crystal & space group & theory & remark & formation energy referenced to the Fm-3m phases of InAs and GaAs [meV/atom] \\
\hline
As4Ga3In & Pm-3m & rSCAN & doubtful: it includes the strain energy of another functional's geometry & 33.98 \\